First-principles data

SnGaPd₂ (P6₃/mmc, No. 194) was studied in r²SCAN, where its E_f equals -0.5 eV per atom.